Simulation summary

Calculations on KUO3 (Pm-3m) with r²SCAN yield a bulk elastic modulus of 145 GPa.

Calculations on GaTi5Sb3 (P6_3/mcm) with r²SCAN yield a bulk elastic modulus of 124 GPa.

Calculations on Os3ReSc2 (P6_3/mmc) with r²SCAN yield a bulk elastic modulus of 249 GPa.

Calculations on NaGeSbTe3 (P3m1) with r2SCAN+rVV10 yield a bulk elastic modulus of 37 GPa.

With r²SCAN, we obtain for Rb2SiS3 (C2/m) a bulk elastic modulus of 18 GPa.

Calculations on Li3SbO4 (P2/c) with r²SCAN yield a bulk elastic modulus of 98 GPa.

With r²SCAN, we obtain for Co2Mg3Tb4 (P2/m) a bulk elastic modulus of 47 GPa.

Calculations on Ca7CuPt2O12 (C2) with r2SCAN+rVV10 yield a bulk elastic modulus of 122 GPa.

Calculations on Ta4N5 (I4/m) with r²SCAN yield a bulk elastic modulus of 313 GPa.

Calculations on CuGdBaTe3 (Cmcm) with r²SCAN yield a bulk elastic modulus of 38 GPa.

With r2SCAN+rVV10, we obtain for BeHgTe2 (I-42d) a bulk elastic modulus of 52 GPa.

Calculations on ordered CdTe0.25Se0.75 (P-43m) with r2SCAN+rVV10 yield a bulk elastic modulus of 51 GPa.

With r²SCAN, we obtain for Co20Mn3B6 (Fm-3m) a bulk elastic modulus of 201 GPa.

Calculations on GaTa2C MAX phase with r²SCAN yield a bulk elastic modulus of 211 GPa.

With r2SCAN+U, we obtain for Mn3W(PO4)6 (R3) a bulk elastic modulus of 73 GPa.

Calculations on InS (Pnnm) with r²SCAN yield a bulk elastic modulus of 27 GPa.